| formula | case | theory | result |
|---|---|---|---|
| second intermediate in the aqueous cleavage of the B-N bond of B(OH)2-NHBH2 (a cluster model of boron nitride) by HF | 3 further explicit waters, etchant at 1 mol/L, associative path; at this point: adduct | B3LYP-D4/C-PCM | B-N distance (bond to the leaving group) 1.771 Å; B-F distance (new bond) 1.413 Å; angle between the new bond and the bond to the leaving group 102 degrees |
| the intermediate in the aqueous cleavage of the B-N bond of B(OH)2-NHBH2 (a cluster model of boron nitride) by F⁻ | 3 further explicit waters, etchant at 1 mol/L, associative path; at this point: adduct | B3LYP-D4/C-PCM | B-N distance (bond to the leaving group) 1.529 Å; B-F distance (new bond) 1.476 Å; angle between the new bond and the bond to the leaving group 108 degrees |
| first intermediate in the aqueous cleavage of the B-N bond of B(OH)2-NHSiH3 (a cluster model of SiBN) by F⁻ | 3 further explicit waters, etchant at 1 mol/L, associative path; at this point: adduct | B3LYP-D4/C-PCM | B-N distance (bond to the leaving group) 1.524 Å; B-F distance (new bond) 1.473 Å; angle between the new bond and the bond to the leaving group 112 degrees |
| second intermediate in the aqueous cleavage of the B-N bond of B(OH)2-NHB(NH2)2 (a cluster model of boron nitride) by HF2⁻ | 3 further explicit waters, etchant at 1 mol/L, associative path; at this point: adduct | B3LYP-D4/C-PCM | B-N distance (bond to the leaving group) 1.614 Å; B-F distance (new bond) 1.480 Å; angle between the new bond and the bond to the leaving group 103 degrees |
| gaseous BN⁺ | quartet, cation of: boron mononitride | ωB97X-D3(BJ) | B-N distance 1.444 Å |
| intermediate of the gas-phase ligand exchange Ir(Me-amd)(CO)2 + BH3 → IrH(CO)2 + BH2N(C(CH3)(NCH3))(CH3) | singlet, with both the old and the new bonds; Me-amd: N,N'-dimethylacetamidinate | ωB97X-D3(BJ) | B-N distance (bond that the reaction forms) 1.51 Å; B-N Mayer bond order (bond that the reaction forms) 0.96 |
| second transition state in the aqueous cleavage of the B-N bond of B(NH2)(OH)-NHB(NH2)2 (a cluster model of boron nitride) by acid hydrolysis with H3O⁺ | 3 further explicit waters, etchant at 1 mol/L, associative path; at this point: 2 H transfers | B3LYP-D4/C-PCM | B-N distance (bond to the leaving group) 1.501 Å; magnitude of the imaginary frequency 704 cm-1 |
| intermediate of the gas-phase ligand exchange Ti(N(CH3)2)4 + BH3 → TiH(N(CH3)2)3 + BH2N(CH3)2 | singlet, with both the old and the new bonds | ωB97X-D3(BJ) | B-N distance (bond that the reaction forms) 1.55 Å; B-N Mayer bond order (bond that the reaction forms) 0.86 |